First-principles data

With r²SCAN, we obtain for an In atom (bonded to 5 O; 3.94 Å from the defect) at interstitial H (charge +1; as a hydroxyl; nearest metals Zn at 2.4 Å, Ga at 2.5 Å, Ga at 2.6 Å, In at 2.8 Å and In at 3.0 Å) in amorphous InGaZnO4 of low density (4.75 g/cm³) (remark: such values missed their lab check, which had only other elements; a learned potential made the glass; includes a lasting rearrangement of the glass) a nuclear quadrupole interaction constant C_Q(¹¹⁵In) of -147 MHz and a quadrupolar asymmetry parameter η_Q of 0.17.